| Crystal | Case | Functional | Remark | Isotropic ¹⁷O hyperfine coupling [MHz] | Principal ¹⁷O hyperfine value (smallest in size) [MHz] | Principal ¹⁷O hyperfine value (middle in size) [MHz] | Principal ¹⁷O hyperfine value (largest in size) [MHz] |
|---|---|---|---|---|---|---|---|
| amorphous Ga2O3 | O atom (neighbours Ga at 1.85 Å (which has 5 O), Ga at 1.95 Å (5 O), Ga at 2.02 Å (5 O); H at 2.28 Å; 2.28 Å from the defect) at interstitial H (charge 0; as unbonded H; nearest metals Ga at 2.4 Å, Ga at 2.4 Å, Ga at 2.5 Å, Ga at 2.7 Å and Ga at 3.0 Å) | r²SCAN | a learned potential made the glass; this form is never the stable one in HSE06 | -28.4 | -14.6 | -15.1 | -55.6 |
| InGaZnO4 in the amorphous state | O atom (neighbours Ga at 1.84 Å (which has 4 O), Ga at 1.85 Å (3 O), Zn at 1.93 Å (4 O); 3.35 Å from the defect) at an O vacancy holding one H (charge 0; as H on metal; the missing O was bonded to 2 Ga and 1 Zn; nearest metals Zn at 1.8 Å, Ga at 1.9 Å, Ga at 1.9 Å, Zn at 3.2 Å and In at 3.3 Å) | r²SCAN | not checked against measurements; a learned potential made the glass; it may ionize in a larger cell; this form is never the stable one in HSE06 | -66.8 | -53.3 | -53.6 | -93.5 |
| amorphous In-Ga oxide (In:Ga = 2:1) | O atom (neighbours Ga at 1.86 Å (which has 4 O), In at 2.14 Å (5 O), In at 2.24 Å (7 O), In at 2.26 Å (4 O); 2.97 Å from the defect) at an O vacancy (charge +1; the missing O was bonded to 2 In and 1 Ga; nearest metals In at 1.8 Å, In at 2.1 Å, Ga at 2.6 Å, Ga at 3.2 Å and Ga at 3.4 Å) | LAK on r2SCAN geometries | not checked against measurements; a learned potential made the glass; this form is never the stable one in HSE06 | -45.5 | -37.9 | -38.2 | -60.2 |
| amorphous Ga-Zn oxide (Ga:Zn = 1:2) | O atom (neighbours Ga at 1.79 Å (which has 3 O), Zn at 1.94 Å (4 O), Zn at 1.96 Å (4 O); 3.23 Å from the defect) at an O vacancy (charge +1; the missing O was bonded to 1 Ga and 2 Zn; nearest metals Zn at 1.7 Å, Ga at 1.9 Å, Zn at 2.5 Å, Zn at 3.4 Å and Zn at 3.4 Å) | LAK on r2SCAN geometries | not checked against measurements; a learned potential made the glass; this form is never the stable one in HSE06 | -24.1 | -12.7 | -13.3 | -46.4 |
| amorphous In-Ga-Zn oxide (In:Ga:Zn = 1:1:4) | O atom (neighbours Zn at 1.84 Å (which has 3 O), Zn at 1.94 Å (4 O), Zn at 1.95 Å (4 O); 2.95 Å from the defect) at an O vacancy (charge +1; the missing O was bonded to 1 Ga and 3 Zn; nearest metals Ga at 1.7 Å, Zn at 1.7 Å, Zn at 2.2 Å, Zn at 2.6 Å and Zn at 2.9 Å) | LAK on r2SCAN geometries | not checked against measurements; a learned potential made the glass; this form is never the stable one in HSE06 | -24.2 | -10.8 | -11.0 | -50.8 |
| a-GaZnO (Ga:Zn = 5:1) | O atom (neighbours Ga at 1.85 Å (which has 5 O), Ga at 1.87 Å (2 O), Ga at 1.96 Å (6 O); 2.94 Å from the defect) at an O vacancy holding one H (charge 0; as H on metal; the missing O was bonded to 3 Ga; nearest metals Ga at 1.6 Å, Ga at 1.8 Å, Ga at 2.3 Å, Ga at 3.4 Å and Ga at 3.5 Å) | HSE06 on r2SCAN geometries | not checked against measurements; a learned potential made the glass; this form is never the stable one in HSE06 | -55.3 | -45.5 | -46.2 | -74.2 |
| amorphous Ga-Zn oxide (Ga:Zn = 2:1) | O atom (neighbours Ga at 1.83 Å (which has 4 O), Ga at 1.83 Å (4 O), Zn at 2.07 Å (4 O); 2.55 Å from the defect) at an O vacancy (charge +1; the missing O was bonded to 2 Ga and 2 Zn; nearest metals Ga at 2.2 Å, Ga at 2.3 Å, Zn at 2.4 Å, Zn at 2.6 Å and Ga at 3.5 Å) | HSE06 on r2SCAN geometries | not checked against measurements; a learned potential made the glass; this form is never the stable one in HSE06 | -36.9 | -29.4 | -29.6 | -51.7 |
| amorphous Ga-Zn oxide (Ga:Zn = 1:5) | O atom (neighbours Zn at 1.93 Å (which has 3 O), Zn at 1.94 Å (4 O), Zn at 2.04 Å (4 O), Zn at 2.10 Å (4 O); 2.91 Å from the defect) at an O vacancy (charge +1; the missing O was bonded to 4 Zn; nearest metals Zn at 1.5 Å, Zn at 2.0 Å, Zn at 2.0 Å, Zn at 2.9 Å and Zn at 3.5 Å) | r²SCAN | not checked against measurements; a learned potential made the glass; this form is never the stable one in HSE06 | -32.7 | -22.6 | -22.7 | -52.7 |
| non-crystalline In–Ga–Zn oxide with [In]:[Ga]:[Zn] = 1:3:6 | O atom (neighbours Ga at 1.82 Å (which has 3 O), Zn at 1.89 Å (4 O), Zn at 1.91 Å (4 O); 2.72 Å from the defect) at an O vacancy (charge +1; the missing O was bonded to 1 Ga and 3 Zn; nearest metals Ga at 1.8 Å, Zn at 1.9 Å, Zn at 2.3 Å, Zn at 2.7 Å and Zn at 3.0 Å) | r²SCAN | not checked against measurements; a learned potential made the glass; this form is never the stable one in HSE06 | -44.3 | -31.1 | -31.2 | -70.5 |
| a-InGaO (In:Ga = 3:1) | O atom (neighbours Ga at 1.90 Å (which has 3 O), In at 2.14 Å (5 O), In at 2.23 Å (6 O), In at 2.49 Å (6 O); 2.81 Å from the defect) at an O vacancy (charge +1; the missing O was bonded to 2 In and 1 Ga; nearest metals Ga at 2.0 Å, In at 2.3 Å, In at 2.4 Å, Ga at 2.9 Å and In at 3.5 Å) | LAK on r2SCAN geometries | not checked against measurements; a learned potential made the glass; it may ionize in a larger cell; this form is never the stable one in HSE06 | -70.0 | -63.2 | -63.5 | -83.2 |
| non-crystalline In–Ga–Zn oxide with [In]:[Ga]:[Zn] = 2:3:1 | O atom (neighbours Ga at 1.96 Å (which has 3 O), Zn at 1.97 Å (4 O), Ga at 2.03 Å (5 O), In at 2.19 Å (5 O); 2.45 Å from the defect) at an O vacancy (charge +1; the missing O was bonded to 1 In and 2 Ga; nearest metals Ga at 1.8 Å, In at 2.3 Å, Ga at 2.6 Å, Ga at 3.4 Å and Ga at 3.8 Å) | HSE06 on r2SCAN geometries | not checked against measurements; a learned potential made the glass; this form is never the stable one in HSE06 | -164 | -150 | -151 | -191 |
| non-crystalline In–Ga–Zn oxide with [In]:[Ga]:[Zn] = 1:3:2 | O atom (neighbours Zn at 1.90 Å (which has 4 O), Ga at 1.91 Å (4 O), Ga at 1.93 Å (4 O); 1.77 Å from the defect) at an O vacancy (charge +1; the missing O was bonded to 2 Ga and 1 Zn; nearest metals Ga at 1.7 Å, Ga at 1.7 Å, Zn at 2.6 Å, Ga at 3.3 Å and Zn at 3.5 Å) | LAK on r2SCAN geometries | not checked against measurements; a learned potential made the glass; this form is never the stable one in HSE06 | -91.0 | -80.0 | -80.0 | -113 |